Relaxed structures from a DFT study of these cases:
- Nb in place of one Si atom 0.6 Å below the Ni-terminated δ-Ni2Si(100) surface; axes b < a < c
- Nb in place of one Si atom 3.1 Å below the Ni-terminated δ-Ni2Si(100) surface; axes b < a < c
- Nb in place of one Si atom 3.5 Å below the Ni-terminated δ-Ni2Si(100) surface; axes b < a < c

They can include metastable forms, forms that only their symmetry keeps from distorting, and reference structures, such as a clean host or a free molecule. Many lattices were held, and may come from another functional. Learned potentials proposed many of the starting structures, and made any amorphous part.

A slab (1 Nb, 40 Ni and 19 Si atoms), relaxed in rev-vdW-DF2 with the first 24 atoms held:
60
Lattice="7.9554 0 0 -3.4654 6.5672 0 0 0 25.6" pbc="T T F"
Ni 0.833 1.489 5.5
Ni -0.9 4.773 5.5
Ni 3.056 2.662 6.145
Ni 1.323 5.945 6.145
Si 6.811 0.446 6.372
Si 5.078 3.729 6.372
Si 2.833 0.446 6.732
Si 1.101 3.729 6.732
Ni -0.922 2.662 6.958
Ni -2.655 5.945 6.958
Ni 4.811 1.489 7.603
Ni 3.078 4.773 7.603
Ni 1.412 1.794 8.006
Ni -0.321 5.078 8.006
Ni 7.145 0.622 8.652
Ni 5.412 3.905 8.652
Si 3.39 2.838 8.878
Si 1.657 6.122 8.878
Si -0.588 2.838 9.238
Si -2.321 6.122 9.238
Ni 3.167 0.622 9.464
Ni 1.434 3.905 9.464
Ni 5.39 1.794 10.109
Ni 3.657 5.078 10.109
Ni 0.829 1.487 10.535
Ni -0.9 4.773 10.525
Ni 1.326 5.948 11.116
Ni 3.062 2.666 11.164
Si 6.813 0.447 11.387
Si 5.09 3.736 11.356
Si 2.833 0.447 11.752
Si 1.101 3.731 11.753
Ni -0.908 2.663 12.021
Ni -2.647 5.957 12.021
Ni 4.821 1.438 12.596
Ni 3.041 4.812 12.596
Ni 1.379 1.778 13.039
Ni -0.281 5.101 13.003
Ni 5.443 3.922 13.576
Ni 7.132 0.616 13.683
Si 3.374 2.832 13.831
Si 1.679 6.135 14.038
Si -0.628 2.795 14.361
Si -2.379 6.115 14.36
Ni 3.136 0.619 14.473
Ni 1.413 3.884 14.473
Ni 5.259 1.934 15.054
Ni 3.698 4.894 15.054
Ni -0.864 4.793 15.439
Ni 0.958 1.557 15.605
Ni 3.059 2.666 16.127
Ni 1.145 5.855 16.23
Nb 6.795 0.439 16.385
Ni -0.98 2.806 16.814
Ni -2.57 5.819 16.813
Si 2.782 0.505 16.852
Si 1.119 3.657 16.851
Si 4.921 3.648 16.999
Ni 4.806 1.432 17.462
Ni 3.025 4.805 17.462

A slab (1 Nb, 40 Ni and 19 Si atoms), relaxed in rev-vdW-DF2 with the first 24 atoms held:
60
Lattice="7.9554 0 0 -3.4654 6.5672 0 0 0 25.6" pbc="T T F"
Ni 0.833 1.489 5.5
Ni -0.9 4.773 5.5
Ni 3.056 2.662 6.145
Ni 1.323 5.945 6.145
Si 6.811 0.446 6.372
Si 5.078 3.729 6.372
Si 2.833 0.446 6.732
Si 1.101 3.729 6.732
Ni -0.922 2.662 6.958
Ni -2.655 5.945 6.958
Ni 4.811 1.489 7.603
Ni 3.078 4.773 7.603
Ni 1.412 1.794 8.006
Ni -0.321 5.078 8.006
Ni 7.145 0.622 8.652
Ni 5.412 3.905 8.652
Si 3.39 2.838 8.878
Si 1.657 6.122 8.878
Si -0.588 2.838 9.238
Si -2.321 6.122 9.238
Ni 3.167 0.622 9.464
Ni 1.434 3.905 9.464
Ni 5.39 1.794 10.109
Ni 3.657 5.078 10.109
Ni 0.85 1.502 10.52
Ni -0.879 4.779 10.52
Ni 3.063 2.659 11.152
Ni 1.324 5.953 11.152
Si 6.829 0.458 11.338
Si 5.099 3.737 11.337
Si 1.118 3.738 11.744
Si 2.829 0.443 11.802
Ni -0.89 2.679 11.986
Ni -2.641 5.953 11.97
Ni 4.82 1.495 12.562
Ni 3.101 4.785 12.585
Ni 1.386 1.789 13.067
Ni -0.341 5.06 13.067
Ni 7.091 0.666 13.591
Ni 5.417 3.836 13.59
Si 3.391 2.854 13.859
Si 1.671 6.115 13.858
Si -0.614 2.826 14.337
Ni 3.244 0.663 14.439
Ni 1.392 3.884 14.471
Nb -2.393 6.084 14.53
Ni 5.411 1.808 15.073
Ni 3.507 4.999 15.059
Ni 0.937 1.643 15.684
Ni -0.714 4.774 15.686
Ni 3.111 2.681 16.111
Ni 1.371 5.983 16.111
Si 6.804 0.434 16.767
Si 2.881 0.472 16.755
Ni -0.899 2.675 16.828
Si 5.064 3.731 16.765
Si 1.201 3.784 16.863
Ni -2.599 5.976 16.986
Ni 4.834 1.502 17.44
Ni 3.136 4.804 17.448

A slab (1 Nb, 40 Ni and 19 Si atoms), relaxed in rev-vdW-DF2 with the first 24 atoms held:
60
Lattice="7.9554 0 0 -3.4654 6.5672 0 0 0 25.6" pbc="T T F"
Ni 0.833 1.489 5.5
Ni -0.9 4.773 5.5
Ni 3.056 2.662 6.145
Ni 1.323 5.945 6.145
Si 6.811 0.446 6.372
Si 5.078 3.729 6.372
Si 2.833 0.446 6.732
Si 1.101 3.729 6.732
Ni -0.922 2.662 6.958
Ni -2.655 5.945 6.958
Ni 4.811 1.489 7.603
Ni 3.078 4.773 7.603
Ni 1.412 1.794 8.006
Ni -0.321 5.078 8.006
Ni 7.145 0.622 8.652
Ni 5.412 3.905 8.652
Si 3.39 2.838 8.878
Si 1.657 6.122 8.878
Si -0.588 2.838 9.238
Si -2.321 6.122 9.238
Ni 3.167 0.622 9.464
Ni 1.434 3.905 9.464
Ni 5.39 1.794 10.109
Ni 3.657 5.078 10.109
Ni 0.816 1.446 10.537
Ni -0.882 4.804 10.508
Ni 3.06 2.663 11.144
Ni 1.334 5.949 11.127
Si 5.105 3.772 11.263
Si 6.841 0.413 11.504
Si 1.113 3.723 11.724
Si 2.809 0.44 11.801
Ni -0.92 2.652 11.951
Ni -2.605 5.933 12.191
Ni 4.798 1.455 12.54
Ni 3.057 4.792 12.608
Ni 1.34 1.84 13.025
Ni -0.312 5.026 13.006
Ni 5.354 3.785 13.483
Ni 7.249 0.524 13.817
Si 3.329 2.852 13.889
Si 1.662 6.154 13.909
Si -0.643 2.802 14.249
Ni 3.059 0.628 14.366
Ni 1.376 3.926 14.51
Ni 5.25 1.787 14.96
Ni 3.807 4.929 15.082
Nb -1.67 5.238 15.238
Ni 0.892 1.508 15.56
Ni 1.012 5.962 16.076
Ni 3.035 2.763 16.18
Si 6.623 0.458 16.334
Ni -1.089 2.769 16.546
Si 0.996 3.709 16.803
Si 2.693 0.644 16.908
Ni -2.894 6.164 17.154
Si 4.906 3.818 17.251
Ni 2.863 4.942 17.343
Ni 4.784 1.512 17.379
Ni -0.801 4.962 17.545

A slab (1 Nb, 40 Ni and 19 Si atoms), relaxed in rev-vdW-DF2 with the first 24 atoms held:
60
Lattice="7.9554 0 0 -3.4654 6.5672 0 0 0 25.6" pbc="T T F"
Ni 0.833 1.489 5.5
Ni -0.9 4.773 5.5
Ni 3.056 2.662 6.145
Ni 1.323 5.945 6.145
Si 6.811 0.446 6.372
Si 5.078 3.729 6.372
Si 2.833 0.446 6.732
Si 1.101 3.729 6.732
Ni -0.922 2.662 6.958
Ni -2.655 5.945 6.958
Ni 4.811 1.489 7.603
Ni 3.078 4.773 7.603
Ni 1.412 1.794 8.006
Ni -0.321 5.078 8.006
Ni 7.145 0.622 8.652
Ni 5.412 3.905 8.652
Si 3.39 2.838 8.878
Si 1.657 6.122 8.878
Si -0.588 2.838 9.238
Si -2.321 6.122 9.238
Ni 3.167 0.622 9.464
Ni 1.434 3.905 9.464
Ni 5.39 1.794 10.109
Ni 3.657 5.078 10.109
Ni 0.804 1.473 10.535
Ni -0.897 4.774 10.528
Ni 3.03 2.649 11.094
Ni 1.317 5.943 11.148
Si 5.125 3.754 11.355
Si 6.79 0.435 11.456
Si 2.854 0.44 11.803
Si 1.107 3.75 11.803
Ni -0.894 2.649 12.045
Ni -2.649 5.976 12.045
Ni 4.762 1.656 12.566
Ni 3.188 4.639 12.566
Ni 1.427 1.803 13.036
Ni -0.491 4.988 13.03
Ni 7.216 0.66 13.706
Ni 5.366 3.882 13.676
Nb 1.594 6.089 13.748
Si 3.375 2.831 14.054
Si -0.696 2.822 14.407
Si -2.396 6.043 14.407
Ni 3.024 0.63 14.575
Ni 1.36 3.785 14.574
Ni 5.283 1.751 15.061
Ni 3.56 5.017 15.061
Ni -0.847 4.802 15.592
Ni 0.77 1.457 15.664
Ni 1.239 5.903 16.17
Ni 2.946 2.606 16.268
Si 6.707 0.392 16.797
Ni -1.06 2.666 16.805
Ni -2.73 5.832 16.805
Si 2.748 0.38 16.898
Si 0.997 3.699 16.898
Si 4.874 3.623 17.093
Ni 4.737 1.39 17.483
Ni 2.953 4.77 17.483

A slab (1 Nb, 40 Ni and 19 Si atoms), relaxed in rev-vdW-DF2 with the first 24 atoms held:
60
Lattice="7.9554 0 0 -3.4654 6.5672 0 0 0 25.6" pbc="T T F"
Ni 0.833 1.489 5.5
Ni -0.9 4.773 5.5
Ni 3.056 2.662 6.145
Ni 1.323 5.945 6.145
Si 6.811 0.446 6.372
Si 5.078 3.729 6.372
Si 2.833 0.446 6.732
Si 1.101 3.729 6.732
Ni -0.922 2.662 6.958
Ni -2.655 5.945 6.958
Ni 4.811 1.489 7.603
Ni 3.078 4.773 7.603
Ni 1.412 1.794 8.006
Ni -0.321 5.078 8.006
Ni 7.145 0.622 8.652
Ni 5.412 3.905 8.652
Si 3.39 2.838 8.878
Si 1.657 6.122 8.878
Si -0.588 2.838 9.238
Si -2.321 6.122 9.238
Ni 3.167 0.622 9.464
Ni 1.434 3.905 9.464
Ni 5.39 1.794 10.109
Ni 3.657 5.078 10.109
Ni 0.826 1.485 10.505
Ni -0.862 4.793 10.515
Ni 1.351 5.96 11.096
Ni 3.067 2.667 11.184
Si 5.092 3.736 11.3
Si 6.813 0.446 11.506
Si 2.879 0.454 11.784
Si 1.135 3.761 11.783
Ni -0.901 2.677 11.949
Ni -2.63 5.953 11.95
Ni 4.877 1.381 12.637
Ni 3.028 4.886 12.637
Ni 1.282 1.725 12.96
Ni -0.198 5.141 13.01
Ni 5.542 3.973 13.477
Si 3.47 2.879 13.732
Ni 7.059 0.575 13.825
Si -0.607 2.832 14.285
Si -2.335 6.107 14.285
Ni 3.073 0.736 14.372
Ni 1.477 3.761 14.373
Ni 5.283 2.083 15.012
Ni 3.836 4.825 15.013
Nb 1.655 6.119 15.233
Ni -0.664 4.896 15.392
Ni 0.819 1.481 15.577
Ni 3.049 2.657 16.107
Si 2.734 0.521 16.692
Ni -1.019 2.836 16.749
Si 1.109 3.603 16.692
Ni -2.565 5.764 16.749
Si 4.846 3.605 16.992
Si 7.175 0.637 17.079
Ni 4.954 1.18 17.251
Ni 2.905 5.063 17.252
Ni 0.487 5.503 17.587
